According to HSE, a boron vacancy in h-boron nitride (No. 194) (at the measured lattice, charge -2, spin 1/2, about Cs symmetry, nucleus: B with 3 N at 1.40 to 1.49 Å, 1.4 Å from the atom with the most spin, mean of 2 alike) (remark: in a test radical the isotropic part was over 25% off the all-electron value) has a principal ¹¹B hyperfine coupling constant of smallest magnitude of 3.49 MHz, a principal ¹¹B hyperfine coupling constant with the second-largest absolute value of 5.91 MHz, a principal ¹¹B hyperfine coupling constant with the largest absolute value of 19.9 MHz and a core contribution to A_iso(¹¹B) of 0.21 MHz. At the RPBE//rev-vdW-DF2 level, adsorbed SiH₂Cl₂ on W(110) (remark: the same calculation in rev-vdW-DF2 missed its lab check on binding energies; some starts fell apart, so it may be short-lived) shows a ΔG_ads (harmonic approximation, 200 °C, 10 Pa) of -0.58 eV, a ΔG_ads (harmonic approximation, 300 °C, 10 Pa) of -0.31 eV and a ΔG_ads (harmonic approximation, 400 °C, 10 Pa) of -0.06 eV. At the r²SCAN level, wz-GaN with a cation-site B concentration of 4.17% (film orientation (0001), -3% biaxial strain, Ga₄₆B₂N₄₈ simulation cell, one quasi-random structure) (remark: the same calculation in HSE06 missed its lab check) shows a theoretical E_gap (counting any defect levels) of 2.54 eV. According to rev-vdW-DF2//r2SCAN+rVV10, the ligand transfer F* + NbCl5 → Cl* + NbFCl4, which hands Cl to a top Hf atom (originally bonded to 5 F and 1 O) on a-HfO₂ with 6.7 F/nm² (surface area of 1.19 nm² per cell) (remark: r2SCAN+rVV10 missed its lab check on barriers; a higher saddle may lie on the way; a lower path may exist; one patch of a glass that a learned potential made; the barrier may be largely the molecule's release from another site; the ligand ends on another atom; the surface is metastable, as it has a lower form) has an effective barrier including desorption, defined as the largest rise from any state to a later state of 1.08 eV. At the r2SCAN on r2SCAN+rVV10 geometries level, a surface O atom (bonded to Si, and to Mo of the adsorbate; 0.3 Å below the adsorbate-free surface's top heavy atom) beside the adsorbed product of the step O-MoCl4* + iPrOH → O-MoCl3(OiPr)* + HCl (earlier: MoCl5 binds at O-H and loses Cl as HCl) on α-cristobalite SiO₂(101) slab with single (Q3) silanols at a coverage of 4.9 nm⁻² (adsorbed at a surface density of 0.61 × 10¹⁴ per cm²) (remark: the product may have lower forms) shows a Q_Bader of O (ground state) of -1.31 e and a final-state partial charge on O from Bader analysis, including the charge of the core hole of -0.81 e. At the r²SCAN level, an ordered alloy with Se on 1 of 16 Si sites in Si (Fd-3m) (neutral Si15Se cell of symmetry F-43m, in tension along [111], other stresses relaxed) (remark: the structure may change to another form before the highest stress) shows a lateral strain in the [1-10] direction at 4.4% elongation of -1.3 %, a lateral strain in the [1-10] direction at 4.7% elongation of -1.3 %, a lateral strain in the [1-10] direction at 5% elongation of -1.4 %, a lateral strain in the [1-10] direction at 7.5% elongation of -1.7 %, a lateral strain in the [1-10] direction at 10% elongation of -2.0 % and a lateral strain in the [1-10] direction at 12.5% elongation of -2.3 %. According to LDA, wurtzite GaN with B on 16.7% of the cation sites (stress-free, one quasi-random Ga40B8N48 cell, single domain) (remark: the same calculation in r2SCAN+rVV10 missed its lab check; functionals disagree widely) has a piezoelectric strain constant d33 of -4.0 pm/V and an effective piezoelectric coefficient d33,f of a clamped film along c of -3.72 pm/V. According to r2SCAN+rVV10, the reaction O(surface) + F2(g) → 2 F(surface) + 1/2 O2(g) on initially bare amorphous Al₂O₃ surface after substitution of 2 F for each of 9.9 O atoms per nm² (surface area of 1.11 nm² per cell) (remark: not checked against measurements; a rebuilt layer, which a real surface needn't reach; one patch of a glass that a learned potential made; the slab may be too thin) has a coverage-averaged reaction energy, 0 → this coverage of -5.03 eV. According to DD-r2SCAN + one-dimensional multiphonon theory with HSE06 coupling, substitutional technetium on the gallium site in IGZO (InGaZnO₄) (No. 10) (cation-ordered cell, M = 3 μB at charge +1, M = 4 μB at charge 0) (remark: other routes probably dominate; such values missed their lab check badly, and real capture can be far faster) has an electron capture cross section by direct multiphonon emission at 300 K for the defect in charge state +1 of 6e-14 cm². According to r²SCAN, an O atom (bonded to 2 In and 2 Zn; 2.70 Å from the defect) at an O vacancy holding one H (charge +1; as H on metal; the missing O was bonded to 3 In and 1 Zn; nearest metals Zn at 1.9 Å, In at 2.2 Å, In at 2.3 Å, In at 2.7 Å and Zn at 3.6 Å) in amorphous In-Ga-Zn oxide (In:Ga:Zn = 1:1:2) (remark: such values missed their lab check; a learned potential made the glass; includes a lasting rearrangement of the glass) has a C_Q(¹⁷O) of 1.87 MHz and an electric-field-gradient (EFG) asymmetry η of 0.54. At the LC-ωPBE-D3(BJ)/SMD//B3LYP-D4 with no outer waters level, the aqueous conversion of [Y(C6H5O7)(H2O)5] (dodecahedral, singlet, ligand bound by 1 alcohol OH and 2 carboxyl O, protonated at coordinated alcohol O) to [Y(C6H5O7)(H2O)4] (capped trigonal prismatic, singlet, ligand bound by 1 alcohol OH and 2 carboxyl O, protonated at coordinated alcohol O) (balanced by liquid water; ligand, in any protonation state: citrate) (remark: not checked against measurements) shows a standard ΔG at 25 °C of 8.0 kJ/mol. At the r2SCAN+rVV10//rev-vdW-DF2 level, the reaction SiF* + H* → HF* + Si* on Ir(211) (remark: the same calculation in rev-vdW-DF2 missed its lab check) shows an activation barrier from reactants adsorbed at infinite separation of 2.47 eV.